First-principles data

DFT (PBEsol) predicts that enargite-type Cu3PS4 (-1.5% isotropic strain within the (010) plane) (remark: doubtful) has an average high-frequency dielectric constant of 10.22 and a direction-averaged n(0) of 3.197.

r2SCAN meta-GGA predicts that Ba2Ga2Al2Se3S5 (P1) has an average high-frequency dielectric constant of 4.587 and a direction-averaged n(0) of 2.142.

GAM predicts that K2TlInI4 (P2/m) has an average high-frequency dielectric constant of 3.955 and a direction-averaged n(0) of 1.989.

r2SCAN+D3(BJ) gives Sc2S3 (Fddd) an average high-frequency dielectric constant of 7.084 and a direction-averaged n(0) of 2.662.

BLYP gives Na2BaSiSe4 (I-42m) an average high-frequency dielectric constant of 4.788, a direction-averaged n(0) of 2.188 and a birefringence (n_e − n_o) of 0.054.

DFT (PBEsol) predicts that CsRbK4Te2H2 (I4/mmm) (-1.5% axial strain in the [110] direction) has an average high-frequency dielectric constant of 4.087 and a direction-averaged n(0) of 2.022.

DFT (PBEsol) gives Sr2SbBr (I4_1/amd) (remark: doubtful) an average high-frequency dielectric constant of 7.375 and a direction-averaged n(0) of 2.716.

DFT (PBEsol) gives YScS4 (P-1) an average high-frequency dielectric constant of 8.333 and a direction-averaged n(0) of 2.887.

r2SCAN meta-GGA predicts that CSe2 (C2221) (remark: doubtful) has an average high-frequency dielectric constant of 10.39 and a direction-averaged n(0) of 3.223.

DFT (PBEsol) predicts that Cs2K2GaI5 (C2) has an average high-frequency dielectric constant of 3.413 and a direction-averaged n(0) of 1.847.

r2SCAN meta-GGA gives CdZn2SSe2 (Cm) an average high-frequency dielectric constant of 6.161 and a direction-averaged n(0) of 2.482.

DFT (PBEsol) gives Mg3HgO4 (P-43m) (remark: doubtful) an average high-frequency dielectric constant of 4.407 and a direction-averaged n(0) of 2.099.